Calculated properties

formula  system  functional  remark  result
gaseous TaF3(NH2)  name: amidotrifluorotantalum  G0W0@ωB97X-D3(BJ)//ωB97X-D3(BJ)  not checked against measurements  binding energy of occupied level 7, counted from the highest, with levels of like energy grouped 16.1 eV; binding energy of occupied level 8, counted from the highest, with levels of like energy grouped 16.6 eV; binding energy of occupied level 9, counted from the highest, with levels of like energy grouped 17.4 eV; binding energy of occupied level 10, counted from the highest, with levels of like energy grouped 27.0 eV; binding energy of occupied level 11, counted from the highest, with levels of like energy grouped 35.9 eV
gaseous Si(CH2Ph)(OMe)3  name: (benzyl)trimethoxysilane  G0W0@ωB97X-D3(BJ)//ωB97X-D3(BJ)  -  binding energy of occupied level 7, counted from the highest, with levels of like energy grouped 12.3 eV; binding energy of occupied level 8, counted from the highest, with levels of like energy grouped 12.4 eV; binding energy of occupied level 9, counted from the highest, with levels of like energy grouped 13.4 eV; binding energy of occupied level 10, counted from the highest, with levels of like energy grouped 14.1 eV; binding energy of occupied level 11, counted from the highest, with levels of like energy grouped 14.3 eV; binding energy of occupied level 12, counted from the highest, with levels of like energy grouped 15.0 eV
gaseous SePhCl  name: chloro(phenyl)selenium  G0W0@ωB97X-D3(BJ)//ωB97X-D3(BJ)  -  binding energy of occupied level 7, counted from the highest, with levels of like energy grouped 12.9 eV; binding energy of occupied level 8, counted from the highest, with levels of like energy grouped 13.5 eV; binding energy of occupied level 9, counted from the highest, with levels of like energy grouped 14.3 eV; binding energy of occupied level 10, counted from the highest, with levels of like energy grouped 15.0 eV; binding energy of occupied level 11, counted from the highest, with levels of like energy grouped 15.6 eV; binding energy of occupied level 12, counted from the highest, with levels of like energy grouped 15.9 eV
gaseous NiH(dmamp)  name: (1-dimethylamino-2-methyl-2-propoxo)hydridonickel  G0W0@ωB97X-D3(BJ)//ωB97X-D3(BJ)  not checked against measurements  binding energy of occupied level 7, counted from the highest, with levels of like energy grouped 10.1 eV; binding energy of occupied level 8, counted from the highest, with levels of like energy grouped 10.2 eV; binding energy of occupied level 9, counted from the highest, with levels of like energy grouped 10.5 eV; binding energy of occupied level 10, counted from the highest, with levels of like energy grouped 10.5 eV; binding energy of occupied level 11, counted from the highest, with levels of like energy grouped 11.2 eV; binding energy of occupied level 12, counted from the highest, with levels of like energy grouped 11.3 eV
gaseous WO2F  name: fluorodioxotungsten  G0W0@ωB97X-D3(BJ)//ωB97X-D3(BJ)  not checked against measurements  binding energy of occupied level 7, counted from the highest, with levels of like energy grouped 14.8 eV; binding energy of occupied level 8, counted from the highest, with levels of like energy grouped 16.5 eV; binding energy of occupied level 9, counted from the highest, with levels of like energy grouped 17.4 eV; binding energy of occupied level 10, counted from the highest, with levels of like energy grouped 28.9 eV; binding energy of occupied level 11, counted from the highest, with levels of like energy grouped 37.2 eV
gaseous ZrCpH3  name: (cyclopentadienyl)trihydridozirconium  G0W0@ωB97X-D3(BJ)//ωB97X-D3(BJ)  not checked against measurements  binding energy of occupied level 7, counted from the highest, with levels of like energy grouped 18.1 eV; binding energy of occupied level 8, counted from the highest, with levels of like energy grouped 18.6 eV; binding energy of occupied level 9, counted from the highest, with levels of like energy grouped 23.1 eV; binding energy of occupied level 10, counted from the highest, with levels of like energy grouped 27.6 eV; binding energy of occupied level 11, counted from the highest, with levels of like energy grouped 36.7 eV
gaseous HfF(OH)3  name: fluorotrihydroxohafnium  G0W0@ωB97X-D3(BJ)//ωB97X-D3(BJ)  not checked against measurements  binding energy of occupied level 7, counted from the highest, with levels of like energy grouped 17.0 eV; binding energy of occupied level 8, counted from the highest, with levels of like energy grouped 17.5 eV; binding energy of occupied level 9, counted from the highest, with levels of like energy grouped 30.4 eV; binding energy of occupied level 10, counted from the highest, with levels of like energy grouped 34.9 eV
gaseous PH2(OMe)  name: methoxyphosphine  G0W0@ωB97X-D3(BJ)//ωB97X-D3(BJ)  -  binding energy of occupied level 7, counted from the highest, with levels of like energy grouped 16.4 eV
gaseous Cu(dmap)  name: (1-dimethylamino-2-propoxo)copper  G0W0@ωB97X-D3(BJ)//ωB97X-D3(BJ)  not checked against measurements  binding energy of occupied level 7, counted from the highest, with levels of like energy grouped 11.0 eV; binding energy of occupied level 8, counted from the highest, with levels of like energy grouped 12.0 eV; binding energy of occupied level 9, counted from the highest, with levels of like energy grouped 12.3 eV; binding energy of occupied level 10, counted from the highest, with levels of like energy grouped 13.1 eV; binding energy of occupied level 11, counted from the highest, with levels of like energy grouped 14.0 eV; binding energy of occupied level 12, counted from the highest, with levels of like energy grouped 14.2 eV
gaseous SeOCl  name: chlorooxoselenium  G0W0@ωB97X-D3(BJ)//ωB97X-D3(BJ)  not checked against measurements  binding energy of occupied level 7, counted from the highest, with levels of like energy grouped 13.5 eV; binding energy of occupied level 8, counted from the highest, with levels of like energy grouped 14.4 eV; binding energy of occupied level 9, counted from the highest, with levels of like energy grouped 14.8 eV; binding energy of occupied level 10, counted from the highest, with levels of like energy grouped 15.2 eV; binding energy of occupied level 11, counted from the highest, with levels of like energy grouped 15.5 eV; binding energy of occupied level 12, counted from the highest, with levels of like energy grouped 20.9 eV
gaseous GeF2(OH)2  name: difluorodihydroxygermane  G0W0@ωB97X-D3(BJ)//ωB97X-D3(BJ)  -  binding energy of occupied level 7, counted from the highest, with levels of like energy grouped 18.0 eV; binding energy of occupied level 8, counted from the highest, with levels of like energy grouped 18.3 eV
gaseous SeH(SiH3)  name: hydrido(silyl)selenium  G0W0@ωB97X-D3(BJ)//ωB97X-D3(BJ)  not checked against measurements  binding energy of occupied level 7, counted from the highest, with levels of like energy grouped 22.4 eV
gaseous ZrCpMe3  name: (cyclopentadienyl)trimethylzirconium  G0W0@ωB97X-D3(BJ)//ωB97X-D3(BJ)  not checked against measurements  binding energy of occupied level 7, counted from the highest, with levels of like energy grouped 13.5 eV; binding energy of occupied level 8, counted from the highest, with levels of like energy grouped 14.1 eV; binding energy of occupied level 9, counted from the highest, with levels of like energy grouped 17.8 eV; binding energy of occupied level 10, counted from the highest, with levels of like energy grouped 18.3 eV; binding energy of occupied level 11, counted from the highest, with levels of like energy grouped 21.0 eV; binding energy of occupied level 12, counted from the highest, with levels of like energy grouped 22.8 eV
gaseous CF2BrCF2Br  name: 1,2-dibromotetrafluoroethane  G0W0@ωB97X-D3(BJ)//ωB97X-D3(BJ)  -  binding energy of occupied level 7, counted from the highest, with levels of like energy grouped 15.7 eV; binding energy of occupied level 8, counted from the highest, with levels of like energy grouped 15.9 eV; binding energy of occupied level 9, counted from the highest, with levels of like energy grouped 16.3 eV; binding energy of occupied level 10, counted from the highest, with levels of like energy grouped 16.9 eV; binding energy of occupied level 11, counted from the highest, with levels of like energy grouped 17.5 eV; binding energy of occupied level 12, counted from the highest, with levels of like energy grouped 18.7 eV
gaseous Ta(CF3)Cl4  name: tetrachloro(trifluoromethyl)tantalum  G0W0@ωB97X-D3(BJ)//ωB97X-D3(BJ)  not checked against measurements  binding energy of occupied level 7, counted from the highest, with levels of like energy grouped 13.7 eV; binding energy of occupied level 8, counted from the highest, with levels of like energy grouped 13.8 eV; binding energy of occupied level 9, counted from the highest, with levels of like energy grouped 14.3 eV; binding energy of occupied level 10, counted from the highest, with levels of like energy grouped 14.7 eV; binding energy of occupied level 11, counted from the highest, with levels of like energy grouped 15.1 eV; binding energy of occupied level 12, counted from the highest, with levels of like energy grouped 15.1 eV
gaseous ZrCp2Cl2  name: dichlorobis(cyclopentadienyl)zirconium  G0W0@ωB97X-D3(BJ)//ωB97X-D3(BJ)  not checked against measurements  binding energy of occupied level 7, counted from the highest, with levels of like energy grouped 13.6 eV; binding energy of occupied level 8, counted from the highest, with levels of like energy grouped 13.6 eV; binding energy of occupied level 9, counted from the highest, with levels of like energy grouped 14.2 eV; binding energy of occupied level 10, counted from the highest, with levels of like energy grouped 14.2 eV; binding energy of occupied level 11, counted from the highest, with levels of like energy grouped 18.0 eV; binding energy of occupied level 12, counted from the highest, with levels of like energy grouped 18.5 eV
gaseous Mo(CO)2(PH3)  name: dicarbonyl(phosphine)molybdenum  G0W0@ωB97X-D3(BJ)//ωB97X-D3(BJ)  not checked against measurements  binding energy of occupied level 7, counted from the highest, with levels of like energy grouped 13.9 eV; binding energy of occupied level 8, counted from the highest, with levels of like energy grouped 14.2 eV; binding energy of occupied level 9, counted from the highest, with levels of like energy grouped 14.2 eV; binding energy of occupied level 10, counted from the highest, with levels of like energy grouped 14.6 eV; binding energy of occupied level 11, counted from the highest, with levels of like energy grouped 17.3 eV; binding energy of occupied level 12, counted from the highest, with levels of like energy grouped 21.2 eV
gaseous GeCl2(OiPr)  name: dichloro(isopropoxo)germanium  G0W0@ωB97X-D3(BJ)//ωB97X-D3(BJ)  not checked against measurements  binding energy of occupied level 7, counted from the highest, with levels of like energy grouped 12.0 eV; binding energy of occupied level 8, counted from the highest, with levels of like energy grouped 12.2 eV; binding energy of occupied level 9, counted from the highest, with levels of like energy grouped 12.6 eV; binding energy of occupied level 10, counted from the highest, with levels of like energy grouped 12.9 eV; binding energy of occupied level 11, counted from the highest, with levels of like energy grouped 13.2 eV; binding energy of occupied level 12, counted from the highest, with levels of like energy grouped 13.3 eV
gaseous RuH2(CO)2  name: dicarbonyldihydridoruthenium  G0W0@ωB97X-D3(BJ)//ωB97X-D3(BJ)  not checked against measurements  binding energy of occupied level 7, counted from the highest, with levels of like energy grouped 16.2 eV; binding energy of occupied level 8, counted from the highest, with levels of like energy grouped 18.8 eV; binding energy of occupied level 9, counted from the highest, with levels of like energy grouped 19.1 eV; binding energy of occupied level 10, counted from the highest, with levels of like energy grouped 34.8 eV
gaseous Mo(vtms)(CO)4  name: tetracarbonyl(vinyltrimethylsilane)molybdenum  G0W0@ωB97X-D3(BJ)//ωB97X-D3(BJ)  not checked against measurements; a structure keeps a stray imaginary mode  binding energy of occupied level 7, counted from the highest, with levels of like energy grouped 13.4 eV; binding energy of occupied level 8, counted from the highest, with levels of like energy grouped 14.0 eV; binding energy of occupied level 9, counted from the highest, with levels of like energy grouped 14.4 eV; binding energy of occupied level 10, counted from the highest, with levels of like energy grouped 14.6 eV; binding energy of occupied level 11, counted from the highest, with levels of like energy grouped 14.9 eV; binding energy of occupied level 12, counted from the highest, with levels of like energy grouped 15.0 eV
gaseous GeF3(NH2)  name: aminotrifluorogermane  G0W0@ωB97X-D3(BJ)//ωB97X-D3(BJ)  not checked against measurements  binding energy of occupied level 7, counted from the highest, with levels of like energy grouped 20.3 eV; binding energy of occupied level 8, counted from the highest, with levels of like energy grouped 28.4 eV; binding energy of occupied level 9, counted from the highest, with levels of like energy grouped 36.9 eV; binding energy of occupied level 10, counted from the highest, with levels of like energy grouped 37.7 eV
gaseous RuCp2  name: bis(cyclopentadienyl)ruthenium  G0W0@ωB97X-D3(BJ)//ωB97X-D3(BJ)  not checked against measurements  binding energy of occupied level 7, counted from the highest, with levels of like energy grouped 13.7 eV; binding energy of occupied level 8, counted from the highest, with levels of like energy grouped 14.1 eV; binding energy of occupied level 9, counted from the highest, with levels of like energy grouped 17.3 eV; binding energy of occupied level 10, counted from the highest, with levels of like energy grouped 17.6 eV; binding energy of occupied level 11, counted from the highest, with levels of like energy grouped 17.9 eV; binding energy of occupied level 12, counted from the highest, with levels of like energy grouped 22.4 eV
gaseous BH2(OEt)  name: ethoxyborane  G0W0@ωB97X-D3(BJ)//ωB97X-D3(BJ)  -  binding energy of occupied level 7, counted from the highest, with levels of like energy grouped 15.5 eV; binding energy of occupied level 8, counted from the highest, with levels of like energy grouped 16.8 eV; binding energy of occupied level 9, counted from the highest, with levels of like energy grouped 18.4 eV
gaseous Ni(CNMe)  name: (methyl isocyanide)nickel  G0W0@ωB97X-D3(BJ)//ωB97X-D3(BJ)  not checked against measurements  binding energy of occupied level 7, counted from the highest, with levels of like energy grouped 18.3 eV; binding energy of occupied level 8, counted from the highest, with levels of like energy grouped 24.6 eV; binding energy of occupied level 9, counted from the highest, with levels of like energy grouped 29.3 eV